Q: What does TM give for the (100) surface of MgLaAgSi2 in I-4m2 (4.2 Å film) (remark: doubtful: it includes the strain energy of another functional's geometry)?
A: The specific surface energy is 1.34 J/m^2.

Q: What does HSE06 give for a v_F⁰ center (site 3 of 3) in Ag1 F5 Mg2 in Cmcm (48-atom cell, from the pure elements)?
A: The energy of formation is 5.08 eV.

Q: What does r2SCAN give for a v_Cl⁰ center (site 4 of 5) in Cl5 Cu1 Li4 in R3m (40-atom cell, from the pure elements)?
A: The energy of formation is 5.05 eV.

Q: What does r2SCAN give for a Pd_Ir center (12-fold site) in B2 Hf3 Ir5 in P4/mbm (5% Pd)?
A: The lattice parameter a is 9.222 Å, the c is 3.390 Å, the avg. dopant–NN distance (2 neighbors) is 2.404 Å and the relative change in volume per atom is 0.134 %.